[r2SCAN + spin-orbit coupling] Ba2Pd (Pnma), r2SCAN structure, axes b < a < c: ballistic-limit conductance per cross-sectional area, current crossing the (001) plane = 0.138 ×10¹⁵ S/m², ballistic-limit conductance per cross-sectional area, current crossing the (100) plane = 0.249 ×10¹⁵ S/m², ballistic-limit conductance per cross-sectional area, current crossing the (010) plane = 0.234 ×10¹⁵ S/m², ballistic-limit conductance per cross-sectional area, current crossing the (110) plane = 0.252 ×10¹⁵ S/m², ballistic-limit conductance per cross-sectional area, current crossing the (101) plane = 0.224 ×10¹⁵ S/m², ballistic-limit conductance per cross-sectional area, current crossing the (011) plane = 0.218 ×10¹⁵ S/m²
[DFT (r2SCAN)] NiYSi₃ (Cmmm, orthorhombic), r2SCAN structure, axes a < c < b: ballistic-limit conductance per cross-sectional area, current crossing the (111) plane = 0.420 ×10¹⁵ S/m²
[LAK] Al₃Pt₅ (Pbam, orthorhombic), r2SCAN structure, axes c < a < b: ballistic-limit conductance per cross-sectional area, current crossing the (001) plane = 0.342 ×10¹⁵ S/m², ballistic-limit conductance per cross-sectional area, current crossing the (100) plane = 0.313 ×10¹⁵ S/m², ballistic-limit conductance per cross-sectional area, current crossing the (010) plane = 0.445 ×10¹⁵ S/m², ballistic-limit conductance per cross-sectional area, current crossing the (110) plane = 0.353 ×10¹⁵ S/m², ballistic-limit conductance per cross-sectional area, current crossing the (101) plane = 0.333 ×10¹⁵ S/m², ballistic-limit conductance per cross-sectional area, current crossing the (011) plane = 0.366 ×10¹⁵ S/m²
[DFT-PBEsol] RhLaGe₂ (Cmcm, orthorhombic), r2SCAN structure, axes c < a < b: ballistic-limit conductance per cross-sectional area, current crossing the (001) plane = 0.648 ×10¹⁵ S/m², ballistic-limit conductance per cross-sectional area, current crossing the (100) plane = 0.570 ×10¹⁵ S/m², ballistic-limit conductance per cross-sectional area, current crossing the (010) plane = 0.266 ×10¹⁵ S/m², ballistic-limit conductance per cross-sectional area, current crossing the (110) plane = 0.558 ×10¹⁵ S/m², ballistic-limit conductance per cross-sectional area, current crossing the (101) plane = 0.606 ×10¹⁵ S/m², ballistic-limit conductance per cross-sectional area, current crossing the (011) plane = 0.634 ×10¹⁵ S/m²
[hybrid DFT (HSE06)] Ga₈CoLu₂ (P4/mmm, tetragonal), r2SCAN structure: ballistic-limit conductance per cross-sectional area, current crossing the (001) plane = 0.351 ×10¹⁵ S/m², ballistic-limit conductance per cross-sectional area, current crossing the (100) plane = 0.600 ×10¹⁵ S/m², ballistic-limit conductance per cross-sectional area, current crossing the (110) plane = 0.626 ×10¹⁵ S/m², ballistic-limit conductance per cross-sectional area, current crossing the (101) plane = 0.579 ×10¹⁵ S/m², ballistic-limit conductance per cross-sectional area, current crossing the (111) plane = 0.611 ×10¹⁵ S/m²
[TASK] hcp calcium (remark: not checked against measurements): ballistic-limit conductance per cross-sectional area, current crossing the (0001) plane = 0.539 ×10¹⁵ S/m², ballistic-limit conductance per cross-sectional area, current crossing the (101̄0) plane = 0.544 ×10¹⁵ S/m², ballistic-limit conductance per cross-sectional area, current crossing the (112̄0) plane = 0.544 ×10¹⁵ S/m², ballistic-limit conductance per cross-sectional area, current crossing the (101̄1) plane = 0.552 ×10¹⁵ S/m², orientation-averaged ballistic conductance per unit area = 0.544 ×10¹⁵ S/m²
[DFT (r2SCAN)] Sc3MgRu2 (P4/mmm), r2SCAN structure: ballistic-limit conductance per cross-sectional area, current crossing the (001) plane = 0.564 ×10¹⁵ S/m², ballistic-limit conductance per cross-sectional area, current crossing the (100) plane = 0.525 ×10¹⁵ S/m², ballistic-limit conductance per cross-sectional area, current crossing the (110) plane = 0.596 ×10¹⁵ S/m², ballistic-limit conductance per cross-sectional area, current crossing the (101) plane = 0.574 ×10¹⁵ S/m², ballistic-limit conductance per cross-sectional area, current crossing the (111) plane = 0.611 ×10¹⁵ S/m²
[LAK] ZrAl3-type Pd₃Mg, r2SCAN structure: ballistic-limit conductance per cross-sectional area, current crossing the (001) plane = 0.405 ×10¹⁵ S/m², ballistic-limit conductance per cross-sectional area, current crossing the (100) plane = 0.608 ×10¹⁵ S/m², ballistic-limit conductance per cross-sectional area, current crossing the (110) plane = 0.616 ×10¹⁵ S/m², ballistic-limit conductance per cross-sectional area, current crossing the (101) plane = 0.602 ×10¹⁵ S/m², ballistic-limit conductance per cross-sectional area, current crossing the (111) plane = 0.611 ×10¹⁵ S/m²
[DFT-PBEsol] Sn₂Mg₂Ba (P4/nmm, tetragonal), r2SCAN structure: ballistic-limit conductance per cross-sectional area, current crossing the (001) plane = 0.0493 ×10¹⁵ S/m², ballistic-limit conductance per cross-sectional area, current crossing the (100) plane = 0.227 ×10¹⁵ S/m², ballistic-limit conductance per cross-sectional area, current crossing the (110) plane = 0.216 ×10¹⁵ S/m², ballistic-limit conductance per cross-sectional area, current crossing the (101) plane = 0.223 ×10¹⁵ S/m², ballistic-limit conductance per cross-sectional area, current crossing the (111) plane = 0.215 ×10¹⁵ S/m²
[LAK] hexagonal zirconium ruthenium phosphide, r2SCAN structure: ballistic-limit conductance per cross-sectional area, current crossing the (0001) plane = 0.725 ×10¹⁵ S/m², ballistic-limit conductance per cross-sectional area, current crossing the (101̄0) plane = 0.289 ×10¹⁵ S/m², ballistic-limit conductance per cross-sectional area, current crossing the (112̄0) plane = 0.287 ×10¹⁵ S/m², ballistic-limit conductance per cross-sectional area, current crossing the (101̄1) plane = 0.639 ×10¹⁵ S/m²
[DFT (r2SCAN)] Ir₅Sc₂SiB₂ (P4/mbm, tetragonal), r2SCAN structure: ballistic-limit conductance per cross-sectional area, current crossing the (001) plane = 0.569 ×10¹⁵ S/m², ballistic-limit conductance per cross-sectional area, current crossing the (100) plane = 0.172 ×10¹⁵ S/m², ballistic-limit conductance per cross-sectional area, current crossing the (110) plane = 0.172 ×10¹⁵ S/m², ballistic-limit conductance per cross-sectional area, current crossing the (101) plane = 0.539 ×10¹⁵ S/m², ballistic-limit conductance per cross-sectional area, current crossing the (111) plane = 0.514 ×10¹⁵ S/m²
[DFT (r2SCAN)] Heusler Au2ZrIn (Fm-3m), r2SCAN structure: ballistic-limit conductance per cross-sectional area, current crossing the (001) plane = 0.492 ×10¹⁵ S/m², ballistic-limit conductance per cross-sectional area, current crossing the (110) plane = 0.508 ×10¹⁵ S/m², ballistic-limit conductance per cross-sectional area, current crossing the (111) plane = 0.542 ×10¹⁵ S/m²
[r2SCAN + spin-orbit coupling] TiRuSi (Pnma), r2SCAN structure, axes b < a < c: ballistic-limit conductance per cross-sectional area, current crossing the (001) plane = 0.124 ×10¹⁵ S/m², ballistic-limit conductance per cross-sectional area, current crossing the (100) plane = 0.101 ×10¹⁵ S/m², ballistic-limit conductance per cross-sectional area, current crossing the (010) plane = 0.126 ×10¹⁵ S/m², ballistic-limit conductance per cross-sectional area, current crossing the (110) plane = 0.120 ×10¹⁵ S/m², ballistic-limit conductance per cross-sectional area, current crossing the (101) plane = 0.114 ×10¹⁵ S/m², ballistic-limit conductance per cross-sectional area, current crossing the (011) plane = 0.131 ×10¹⁵ S/m²
[DFT (r2SCAN)] MnP-type IrSi (Pnma) (remark: not checked against measurements; the lattice has imaginary phonons at 295 K in one or more functionals): ballistic-limit conductance per cross-sectional area, current crossing the (001) plane = 0.320 ×10¹⁵ S/m², ballistic-limit conductance per cross-sectional area, current crossing the (100) plane = 0.192 ×10¹⁵ S/m², ballistic-limit conductance per cross-sectional area, current crossing the (010) plane = 0.694 ×10¹⁵ S/m², ballistic-limit conductance per cross-sectional area, current crossing the (110) plane = 0.606 ×10¹⁵ S/m², ballistic-limit conductance per cross-sectional area, current crossing the (101) plane = 0.246 ×10¹⁵ S/m², ballistic-limit conductance per cross-sectional area, current crossing the (011) plane = 0.643 ×10¹⁵ S/m²
[DFT (r2SCAN)] Cu3Au-type Rh₃Hf, r2SCAN structure: ballistic-limit conductance per cross-sectional area, current crossing the (001) plane = 0.991 ×10¹⁵ S/m², ballistic-limit conductance per cross-sectional area, current crossing the (110) plane = 1.00 ×10¹⁵ S/m², ballistic-limit conductance per cross-sectional area, current crossing the (111) plane = 1.03 ×10¹⁵ S/m²
[DFT (r2SCAN)] nisbite (nickel diantimonide), r2SCAN structure, axes c < a < b: ballistic-limit conductance per cross-sectional area, current crossing the (001) plane = 0.533 ×10¹⁵ S/m², ballistic-limit conductance per cross-sectional area, current crossing the (100) plane = 0.496 ×10¹⁵ S/m², ballistic-limit conductance per cross-sectional area, current crossing the (010) plane = 0.459 ×10¹⁵ S/m², ballistic-limit conductance per cross-sectional area, current crossing the (110) plane = 0.493 ×10¹⁵ S/m², ballistic-limit conductance per cross-sectional area, current crossing the (101) plane = 0.541 ×10¹⁵ S/m², ballistic-limit conductance per cross-sectional area, current crossing the (011) plane = 0.516 ×10¹⁵ S/m²
[DFT-PBEsol] PtZrSi (Pnma, orthorhombic), r2SCAN structure, axes b < a < c: ballistic-limit conductance per cross-sectional area, current crossing the (001) plane = 0.0592 ×10¹⁵ S/m², ballistic-limit conductance per cross-sectional area, current crossing the (100) plane = 0.0523 ×10¹⁵ S/m², ballistic-limit conductance per cross-sectional area, current crossing the (010) plane = 0.0716 ×10¹⁵ S/m², ballistic-limit conductance per cross-sectional area, current crossing the (110) plane = 0.0688 ×10¹⁵ S/m², ballistic-limit conductance per cross-sectional area, current crossing the (101) plane = 0.0566 ×10¹⁵ S/m², ballistic-limit conductance per cross-sectional area, current crossing the (011) plane = 0.0698 ×10¹⁵ S/m²
[DFT (r2SCAN)] NiSc₂ (Fd3̄m, cubic), r2SCAN structure: ballistic-limit conductance per cross-sectional area, current crossing the (001) plane = 0.195 ×10¹⁵ S/m², ballistic-limit conductance per cross-sectional area, current crossing the (110) plane = 0.203 ×10¹⁵ S/m², ballistic-limit conductance per cross-sectional area, current crossing the (111) plane = 0.202 ×10¹⁵ S/m²
[DFT-PBEsol] Ni₄YSi (Cmmm, orthorhombic), with the a axis shorter than b (remark: not checked against measurements): ballistic-limit conductance per cross-sectional area, current crossing the (111) plane = 0.680 ×10¹⁵ S/m², orientation-averaged ballistic conductance per unit area = 0.692 ×10¹⁵ S/m²
[r2SCAN + spin-orbit coupling] AuAl (P21/m) (remark: not checked against measurements): ballistic-limit conductance per cross-sectional area, current crossing the (111) plane = 0.530 ×10¹⁵ S/m², orientation-averaged ballistic conductance per unit area = 0.539 ×10¹⁵ S/m²
[DFT-PBEsol] δ-ZrH2 (Fm-3m), r2SCAN structure (remark: the lattice has imaginary phonons at 295 K in one or more functionals): ballistic-limit conductance per cross-sectional area, current crossing the (001) plane = 0.541 ×10¹⁵ S/m², ballistic-limit conductance per cross-sectional area, current crossing the (110) plane = 0.566 ×10¹⁵ S/m², ballistic-limit conductance per cross-sectional area, current crossing the (111) plane = 0.576 ×10¹⁵ S/m²
[r2SCAN + spin-orbit coupling] LaPd2Al2 (P4/nmm), r2SCAN structure: ballistic-limit conductance per cross-sectional area, current crossing the (001) plane = 0.274 ×10¹⁵ S/m², ballistic-limit conductance per cross-sectional area, current crossing the (100) plane = 0.683 ×10¹⁵ S/m², ballistic-limit conductance per cross-sectional area, current crossing the (110) plane = 0.664 ×10¹⁵ S/m², ballistic-limit conductance per cross-sectional area, current crossing the (101) plane = 0.641 ×10¹⁵ S/m², ballistic-limit conductance per cross-sectional area, current crossing the (111) plane = 0.641 ×10¹⁵ S/m²
[RPBE] Al₂RhLi (Fm3̄m, cubic) (remark: not checked against measurements): ballistic-limit conductance per cross-sectional area, current crossing the (001) plane = 0.882 ×10¹⁵ S/m², ballistic-limit conductance per cross-sectional area, current crossing the (110) plane = 0.863 ×10¹⁵ S/m², ballistic-limit conductance per cross-sectional area, current crossing the (111) plane = 0.877 ×10¹⁵ S/m², orientation-averaged ballistic conductance per unit area = 0.875 ×10¹⁵ S/m²
[LAK] Sn₂Ni₄Ca (I4/mcm, tetragonal), r2SCAN structure: ballistic-limit conductance per cross-sectional area, current crossing the (001) plane = 0.568 ×10¹⁵ S/m², ballistic-limit conductance per cross-sectional area, current crossing the (100) plane = 0.363 ×10¹⁵ S/m², ballistic-limit conductance per cross-sectional area, current crossing the (110) plane = 0.354 ×10¹⁵ S/m², ballistic-limit conductance per cross-sectional area, current crossing the (101) plane = 0.506 ×10¹⁵ S/m², ballistic-limit conductance per cross-sectional area, current crossing the (111) plane = 0.460 ×10¹⁵ S/m²